Calculated properties

- 1T-NbTe2 (P-3m1): vdW-DF3-opt2 crystal density 7.33 g cm⁻³, E_compound − E_competing phases 42 meV per atom, total density of states (TDOS) at E_F 0.73 per eV per atom; vs observed: NbTe2 (hexagonal): density = 7.6 g/cm³ (298 K)
- covellite CuS, non-spin-polarized: r2SCAN+rVV10 crystal density 4.80 g cm⁻³, energy of cohesion 3.89 eV/atom, total density of states (TDOS) at E_F 0.275 per eV per atom; vs observed: CuS (P63/mmc): cohesive energy = 670.2 kJ/mol (298.15 K, atomisation enthalpy at 298 K); CuS (covellite, P63/mmc): density = 4.7 g/cm³
- Sc3In2Te6 (C2/m): r²SCAN crystal density 5.41 g cm⁻³, E_compound − E_competing phases 45 meV per atom, energy of cohesion 3.84 eV/atom, total density of states (TDOS) at E_F 0.29 per eV per atom
- L12 TaRh3: r²SCAN crystal density 14.10 g cm⁻³, E_compound − E_competing phases -104 meV per atom, energy of cohesion 6.69 eV/atom, total density of states (TDOS) at E_F 0.47 per eV per atom
- CaPbTe2 (R-3m): r2SCAN+rVV10 crystal density 6.25 g cm⁻³, E_compound − E_competing phases 25 meV per atom, energy of cohesion 3.76 eV/atom
- RuAuBe2 (P4/mmm): r²SCAN crystal density 11.25 g cm⁻³, E_compound − E_competing phases 75 meV per atom, energy of cohesion 4.58 eV/atom, total density of states (TDOS) at E_F 0.43 per eV per atom
- TaSb3O8 (Pc): r2SCAN+rVV10 crystal density 7.10 g cm⁻³, E_compound − E_competing phases 0 meV per atom, energy of cohesion 5.27 eV/atom
- Hf2MoC3 (P-3m1): r²SCAN crystal density 11.60 g cm⁻³, E_compound − E_competing phases 79 meV per atom, energy of cohesion 7.58 eV/atom, total density of states (TDOS) at E_F 0.21 per eV per atom
- Sc4BS3 (Cmmm): r2SCAN+rVV10 crystal density 3.50 g cm⁻³, E_compound − E_competing phases 23 meV per atom, energy of cohesion 5.87 eV/atom, total density of states (TDOS) at E_F 0.23 per eV per atom
- RbLaW2O8 (C2/m): r²SCAN crystal density 6.77 g cm⁻³, E_compound − E_competing phases -25 meV per atom, energy of cohesion 6.38 eV/atom
- CsPt2Te3 (R-3m): r2SCAN+rVV10 crystal density 7.72 g cm⁻³, E_compound − E_competing phases -35 meV per atom, energy of cohesion 4.10 eV/atom
- ZnGaAsS (R3m): r²SCAN crystal density 4.72 g cm⁻³, E_compound − E_competing phases 40 meV per atom, energy of cohesion 3.21 eV/atom
- Be35MnSe36 (Cm): r²SCAN crystal density 4.11 g cm⁻³, E_compound − E_competing phases 89 meV per atom, energy of cohesion 4.00 eV/atom
- Ac5GeTe4 (I4/m): r2SCAN+rVV10 crystal density 7.75 g cm⁻³, E_compound − E_competing phases 8 meV per atom, energy of cohesion 5.00 eV/atom, total density of states (TDOS) at E_F 0.48 per eV per atom
- Co4Ga13 (C2/m): r²SCAN crystal density 7.79 g cm⁻³, E_compound − E_competing phases 82 meV per atom, energy of cohesion 3.38 eV/atom, total density of states (TDOS) at E_F 0.28 per eV per atom
- CaEuIn (Pnma): r²SCAN crystal density 5.13 g cm⁻³, energy of cohesion 2.68 eV/atom, total density of states (TDOS) at E_F 0.554 per eV per atom
- CoOs7 (P-6m2): r²SCAN crystal density 21.20 g cm⁻³, E_compound − E_competing phases 82 meV per atom, energy of cohesion 7.61 eV/atom, total density of states (TDOS) at E_F 0.69 per eV per atom
- ordered Hf0.25Ti0.75N (Pm-3m): r2SCAN-L crystal density 7.71 g cm⁻³, total density of states (TDOS) at E_F 0.44 per eV per atom
- NaCl-type SnAs: r2SCAN+rVV10 crystal density 6.86 g cm⁻³, E_compound − E_competing phases -8 meV per atom, energy of cohesion 3.35 eV/atom, total density of states (TDOS) at E_F 0.30 per eV per atom
- SrPdIn (Pnma): r²SCAN crystal density 6.86 g cm⁻³, E_compound − E_competing phases -16 meV per atom, energy of cohesion 3.48 eV/atom, total density of states (TDOS) at E_F 0.49 per eV per atom
- TiSe (P-6m2): r²SCAN crystal density 6.16 g cm⁻³, E_compound − E_competing phases -19 meV per atom, energy of cohesion 4.89 eV/atom, total density of states (TDOS) at E_F 0.17 per eV per atom
- barite-type BaMnO4: r2SCAN+rVV10 crystal density 4.78 g cm⁻³, E_compound − E_competing phases 2 meV per atom, energy of cohesion 5.10 eV/atom; vs observed: density = 4.85 g/cm³
- LiTi4O8 (Cm): r²SCAN crystal density 3.68 g cm⁻³, E_compound − E_competing phases 29 meV per atom, energy of cohesion 6.49 eV/atom, total density of states (TDOS) at E_F 0.27 per eV per atom
- TiSe5 (Cmcm): r2SCAN+rVV10 crystal density 5.03 g cm⁻³, E_compound − E_competing phases 4 meV per atom, energy of cohesion 3.72 eV/atom, total density of states (TDOS) at E_F 0.01 per eV per atom